Computed values

crystal, symmetry, system, method, remark, result
HfSiO4, I41/amd, "La on Hf's site next to Ti on Hf's site, in its lowest form at each charge", DFT-HSE06, the supercell may bias an open shell's anisotropy; not checked against measurements, "minimum principal component of the elastic dipole tensor for q = 0 (positive = expansive) 13.0 eV; P2 (q = 0), elastic dipole tensor eigenvalue with P1 ≤ P2 ≤ P3 (positive for expansion) 18.0 eV; highest principal component of the elastic dipole tensor, P_max (charge state 0, positive for expansion of the host) 21.0 eV"
wurtzite AlN, P63mc, "Be on Al's site next to Be on Al's site, in its lowest form at each charge", DFT-HSE06, the pair may not be bound; not checked against measurements, "lowest principal value of the force dipole tensor at defect charge q = -2, Fermi level at the top of the valence band (positive when it dilates the crystal) -21.5 eV; elastic dipole tensor, middle principal component, q = -2, EF at VBM, positive if the defect expands the lattice -2.8 eV; most positive principal value of the elastic dipole tensor for charge state -2, Fermi level pinned at the VBM (positive for an expansive defect) -2.0 eV"
alpha-quartz SiO2, "P3_221, No. 154", "(Al_{Si}–N_{O}) defect complex, charge-state-specific ground-state geometry", DFT-r2SCAN, the supercell may bias an open shell's anisotropy; depends on the cell's size; not checked against measurements, "lowest principal value of the force dipole tensor at defect charge q = +1, Fermi level at the top of the valence band (positive when it dilates the crystal) -20.4 eV; elastic dipole tensor, middle principal component, q = +1, EF at VBM, positive if the defect expands the lattice 6.7 eV; most positive principal value of the elastic dipole tensor for charge state +1, Fermi level pinned at the VBM (positive for an expansive defect) 10.4 eV"
baddeleyite-type HfO2, -, "(Al_{Hf}–Ta_{Hf}) defect complex, charge-state-specific ground-state geometry", DFT-r2SCAN, the supercell may bias an open shell's anisotropy; not checked against measurements, "lowest principal value of the force dipole tensor at defect charge q = -1, Fermi level at the top of the valence band (positive when it dilates the crystal) -21.1 eV; elastic dipole tensor, middle principal component, q = -1, EF at VBM, positive if the defect expands the lattice -3.9 eV; most positive principal value of the elastic dipole tensor for charge state -1, Fermi level pinned at the VBM (positive for an expansive defect) -2.2 eV"
bixbyite Sc2O3, -, "C_{i} defect, ground-state configuration along the migration path", DFT-HSE06, a rival form or path lies close; not checked against measurements, "lowest principal value of the force dipole tensor at defect charge q = -2, Fermi level at the top of the valence band (positive when it dilates the crystal) 8.6 eV; elastic dipole tensor, middle principal component, q = -2, EF at VBM, positive if the defect expands the lattice 9.6 eV; most positive principal value of the elastic dipole tensor for charge state -2, Fermi level pinned at the VBM (positive for an expansive defect) 22.0 eV"
β-Ga2O3, -, "(Mg_{Ga}–Sn_{Ga}) defect complex, charge-state-specific ground-state geometry", DFT-HSE06, not checked against measurements, "minimum principal component of the elastic dipole tensor for q = 0 (positive = expansive) 8.7 eV; P2 (q = 0), elastic dipole tensor eigenvalue with P1 ≤ P2 ≤ P3 (positive for expansion) 10.1 eV; highest principal component of the elastic dipole tensor, P_max (charge state 0, positive for expansion of the host) 11.0 eV"
zincblende GaAs, -, "Ge_{i} defect, ground-state configuration along the migration path", DFT-HSE06, the same calculation in r2SCAN missed its lab check, "minimum principal component of the elastic dipole tensor for q = 0 (positive = expansive) 7.5 eV; P2 (q = 0), elastic dipole tensor eigenvalue with P1 ≤ P2 ≤ P3 (positive for expansion) 10.3 eV; highest principal component of the elastic dipole tensor, P_max (charge state 0, positive for expansion of the host) 21.2 eV"
wurtzite GaN, "P6_3mc, No. 186", "(Ca_{Ga}–V_{N}) defect complex, charge-state-specific ground-state geometry", DFT-HSE06, not checked against measurements, "lowest principal value of the force dipole tensor at defect charge q = +2, Fermi level at the top of the valence band (positive when it dilates the crystal) 12.6 eV; elastic dipole tensor, middle principal component, q = +2, EF at VBM, positive if the defect expands the lattice 21.1 eV; most positive principal value of the elastic dipole tensor for charge state +2, Fermi level pinned at the VBM (positive for an expansive defect) 22.2 eV"
4H-SiC, -, "(B_{C}–Si_{C}) defect complex, charge-state-specific ground-state geometry", DD-r2SCAN, not checked against measurements, "minimum principal component of the elastic dipole tensor for q = 0 (positive = expansive) 17.6 eV; P2 (q = 0), elastic dipole tensor eigenvalue with P1 ≤ P2 ≤ P3 (positive for expansion) 33.3 eV; highest principal component of the elastic dipole tensor, P_max (charge state 0, positive for expansion of the host) 33.9 eV"
rutile GeO2, -, "(As_{Ge}–As_{Ge}) defect complex, charge-state-specific ground-state geometry", DFT-r2SCAN, the pair may not be bound; not checked against measurements, "lowest principal value of the force dipole tensor at defect charge q = +2, Fermi level at the top of the valence band (positive when it dilates the crystal) -3.3 eV; elastic dipole tensor, middle principal component, q = +2, EF at VBM, positive if the defect expands the lattice -0.3 eV; most positive principal value of the elastic dipole tensor for charge state +2, Fermi level pinned at the VBM (positive for an expansive defect) 0.3 eV"
cubic GaP, -, "(Cd_{Ga}–Mg_{Ga}) defect complex, charge-state-specific ground-state geometry", DFT-HSE06, not checked against measurements, "lowest principal value of the force dipole tensor at defect charge q = -1, Fermi level at the top of the valence band (positive when it dilates the crystal) 3.2 eV; elastic dipole tensor, middle principal component, q = -1, EF at VBM, positive if the defect expands the lattice 11.3 eV; most positive principal value of the elastic dipole tensor for charge state -1, Fermi level pinned at the VBM (positive for an expansive defect) 11.8 eV"
zincblende InP, "F-43m, No. 216", "(Sn_{In}–V_{In}) defect complex, charge-state-specific ground-state geometry", DFT-r2SCAN, -, "lowest principal value of the force dipole tensor at defect charge q = -2, Fermi level at the top of the valence band (positive when it dilates the crystal) -9.6 eV; elastic dipole tensor, middle principal component, q = -2, EF at VBM, positive if the defect expands the lattice -9.4 eV; most positive principal value of the elastic dipole tensor for charge state -2, Fermi level pinned at the VBM (positive for an expansive defect) -8.8 eV"